DFT results

| crystal | space group | system | method | remark | result |
|---|---|---|---|---|---|
| AlYN2 | P3m1 | +1.5% uniaxial strain along [1-100] | PBEsol | - | atomic volume 14 Å³/atom |
| NbCu2TlS4 | Ama2 | - | HSE06 | - | calculated electronic band gap 2.6 eV |
| NbRbK2O4 | I-4 | - | MACE-MPA-0 (machine-learned potential) | - | Voigt–Reuss–Hill shear modulus 9.68 GPa; VRH Young's modulus 26.20 GPa; single-crystal elastic constant C11 40.76 GPa; single-crystal elastic constant C12 21.16 GPa; single-crystal elastic constant C13 25.36 GPa; single-crystal elastic constant C33 41.91 GPa |
| Ni2Co2Ru | R-3m | +1.6% biaxial strain in the (0001) plane | r²SCAN | without LO-TO splitting | top zone-centre optical mode 286 1/cm |
| ordered CoSi1.5Ge0.5 | Pn-3m | - | PBEsol | - | highest zone-center phonon frequency of the computed cell 360.4 1/cm; CoSi2–CoGe2 mixing energy (Fm-3m endmembers as reference) 33.67 meV/atom |
| ordered CsAl0.5Ga0.5F4 | I4/mmm | - | HSE06 | - | calculated electronic band gap 8.5 eV |
| SnBaF6 | R-3m | - | HSE06 | doubtful: it includes the strain energy of another functional's geometry | ΔHf -3.2 eV per atom |
| La2InSi2 | Immm | - | PET-OMAD-S (machine-learned potential) | - | ΔHf -0.7 eV per atom |